When single Na atom on Se-deficient freestanding monolayer GaSe, one Se atom removed from the top surface is calculated with r²SCAN+rVV10 (remark: this method missed its lab check), the E_b at the lowest-energy site, relative to the free atom (positive = bound) is 1.87 eV, the saddle-point energy for passing through, measured from the free-atom limit is 1.14 eV, the relative energy of the deepest site (zero: Na atom in its bulk) is -0.74 eV, the transition-state energy for passing through the sheet, relative to bulk Na is 2.27 eV, the ΔE at the most stable site, relative to an adatom on the defect-free sheet is -1.18 eV and the energy at the through-sheet saddle point with respect to an adatom on the defect-free sheet is 1.83 eV.
When single Al atom on freestanding pristine monolayer 1T-HfS₂ is calculated with rev-vdW-DF2 on r²SCAN+rVV10 geometries (remark: the same calculation in r2SCAN+rVV10 missed its lab check), the E_b at the lowest-energy site, relative to the free atom (positive = bound) is 2.48 eV.
When single W atom on free-standing ML 1H-NbS₂ with one empty S column is calculated with r²SCAN+rVV10 on rev-vdW-DF2 geometries (remark: this method missed its lab check; noisy, as this method makes the sheet falsely magnetic), the E_b at the lowest-energy site, relative to the free atom (positive = bound) is 6.65 eV, the saddle-point energy for passing through, measured from the free-atom limit is -4.24 eV, the ΔE at the most stable site, relative to an adatom on the defect-free sheet is -0.28 eV and the energy at the through-sheet saddle point with respect to an adatom on the defect-free sheet is 2.13 eV.
When free-standing defect-free H-phase WSe₂ monolayer with one Pd adatom, at 2% biaxial tensile strain is calculated with RPBE on r²SCAN+rVV10 geometries (remark: the same calculation in r2SCAN+rVV10 missed its lab check), the E_b at the lowest-energy site, relative to the free atom (positive = bound) is 1.30 eV and the saddle-point energy for passing through, measured from the free-atom limit is 1.67 eV.
We ran rev-vdW-DF2 on r²SCAN+rVV10 geometries on one Fe atom on free-standing pristine monolayer 1T-ZrS2 (remark: the same calculation in r2SCAN+rVV10 missed its lab check) and found that its E_b at the lowest-energy site, relative to the free atom (positive = bound) is 4.23 eV and its saddle-point energy for passing through, measured from the free-atom limit is -1.66 eV.
We ran rev-vdW-DF2 on r²SCAN+rVV10 geometries on a lone indium (In) atom on free-standing monolayer hexagonal BN with a single B vacancy whose 3 surrounding atoms are O-substituted (remark: the same calculation in r2SCAN+rVV10 missed its lab check) and found that its E_b at the lowest-energy site, relative to the free atom (positive = bound) is 0.42 eV, its saddle-point energy for passing through, measured from the free-atom limit is 4.46 eV, its ΔE at the most stable site, relative to an adatom on the defect-free sheet is -0.13 eV and its energy at the through-sheet saddle point with respect to an adatom on the defect-free sheet is 4.75 eV.
We ran PBEsol on rescaled r²SCAN geometries on the H-N interstitial pair in Ta (space group Im3̄m, no. 229) (108-site supercell, pair separation 3.22 Å, 1 common host neighbor, H coordinated by 4 Ta and N by 6 Ta) (remark: not checked against measurements) and found that its binding energy of the complex (positive if association is favoured) is -0.151 eV.
When one Ag adatom on free-standing graphene with a ring vacancy, i.e. six atoms of one hexagon missing is calculated with r²SCAN+rVV10 (remark: this method missed its lab check), the E_b at the lowest-energy site, relative to the free atom (positive = bound) is 4.47 eV, the relative energy of the deepest site (zero: Ag atom in its bulk) is -1.31 eV and the ΔE at the most stable site, relative to an adatom on the defect-free sheet is -4.19 eV.
When one platinum atom on an unsupported 1H-WSe₂ monolayer with two neighbouring selenium vacancies on the upper side is calculated with rev-vdW-DF2 on r²SCAN+rVV10 geometries (remark: the same calculation in r2SCAN+rVV10 missed its lab check), the E_b at the lowest-energy site, relative to the free atom (positive = bound) is 6.00 eV and the ΔE at the most stable site, relative to an adatom on the defect-free sheet is -3.34 eV.
When the B-H interstitial pair in Cu (space group Fm3̄m, no. 225) (108-site supercell, B–H distance 4.37 Å, no shared host neighbors, B coordinated by 6 Cu and H by 6 Cu) is calculated with r²SCAN (remark: not checked against measurements; the lone B has another site of nearly the same energy), the binding energy of the complex (positive if association is favoured) is 0.010 eV.
When Mo adatom on freestanding h-BN monolayer with a one-ring, six-atom pore, 6 rim atoms each bonded to one H is calculated with RPBE on r²SCAN+rVV10 geometries (remark: the same calculation in r2SCAN+rVV10 missed its lab check; a lower state that displaces an atom of the sheet isn't counted), the E_b at the lowest-energy site, relative to the free atom (positive = bound) is -0.08 eV and the ΔE at the most stable site, relative to an adatom on the defect-free sheet is -0.04 eV.
We ran RPBE on rescaled r²SCAN geometries on the F-O pair (F off-centre on a vacant Mo site and interstitial O) in Mo (space group Im-3m) (108-site supercell) (remark: not checked against measurements; may include binding to the vacancy beside F; the interaction reaches far, so further shells and periodic images may matter) and found that its E_b of the most stable configuration found (E_b > 0 for attraction) is 2.461 eV.
We ran HSE06+rVV10 on r²SCAN+rVV10 geometries on one Mg atom on ideal, vacancy-free freestanding monolayer graphene (remark: the same calculation in r2SCAN+rVV10 missed its lab check) and found that its E_b at the lowest-energy site, relative to the free atom (positive = bound) is 0.17 eV and its saddle-point energy for passing through, measured from the free-atom limit is 10.70 eV.
We ran RPBE on r²SCAN+rVV10 geometries on one Li atom on free-standing pristine monolayer 1T-ZrS2 (remark: the same calculation in r2SCAN+rVV10 missed its lab check) and found that its E_b at the lowest-energy site, relative to the free atom (positive = bound) is 2.83 eV.
When single Cr atom on free-standing graphene with a six-atom vacancy (one ring removed) whose 6 edge atoms are each terminated by one H is calculated with rev-vdW-DF2 on r²SCAN+rVV10 geometries (remark: the same calculation in r2SCAN+rVV10 missed its lab check), the E_b at the lowest-energy site, relative to the free atom (positive = bound) is 0.62 eV, the saddle-point energy for passing through, measured from the free-atom limit is 0.59 eV, the ΔE at the most stable site, relative to an adatom on the defect-free sheet is -0.21 eV and the energy at the through-sheet saddle point with respect to an adatom on the defect-free sheet is 1.00 eV.
When one Mo atom on free-standing graphene with a divacancy whose 4 rim atoms are replaced by N is calculated with RPBE on r²SCAN+rVV10 geometries (remark: the same calculation in r2SCAN+rVV10 missed its lab check), the E_b at the lowest-energy site, relative to the free atom (positive = bound) is 5.28 eV, the saddle-point energy for passing through, measured from the free-atom limit is -4.69 eV, the ΔE at the most stable site, relative to an adatom on the defect-free sheet is -5.46 eV and the energy at the through-sheet saddle point with respect to an adatom on the defect-free sheet is -4.87 eV.